First-principles data

Q: What does DFT-r2SCAN give for an ordered Hf0.25Ti0.75C(100) slab [No. 221]?
A: The adsorption energy of intact H2O (r²SCAN) is -0.71 eV.

Task: estimate the MS2 result for Ta2Nb3 [Fmmm].
Answer: volume 17.7 Å3/atom

Q: What does DFT-r2SCAN give for MnPt3B [Pm-3m]?
A: The ρ is 14.83 g/cm3, the ΔE vs. competing phases is 177 meV per atom, the cohesion energy is 5.60 eV per atom and the density of states at the Fermi energy is 0.77 per eV per atom.

Task: estimate the DFT-HSE06 result for (NO2)AsF6 [C2/m].
Answer: theoretical smallest valence-to-conduction band separation at the same k-point 6.01 eV and theoretical band gap in the presence of spin-orbit coupling 5.96 eV

Task: estimate the the study of doping limits (r²SCAN, against HSE06's band edges) result for AgCuInAlTe4 [No. 82].
Answer: n-type dopability limit below the conduction-band minimum (CBM) 0.50 eV and p-type pinning level E_pin − E_VBM -0.14 eV

Task: estimate the DFT-r2SCAN result for a CuSbS(201) slab [No. 62].
Answer: electron affinity (semilocal DFT) 4.36 eV and IE (semilocal DFT) 4.46 eV

Task: estimate the DFT-HSE06 result for NiTeO3 [No. 62].
Answer: volume 11.7 Å3/atom

Q: What does DFT-r2SCAN give for a scheelite-type SmVO4(114) slab?
A: The surface energy γ is 1.00 J m⁻².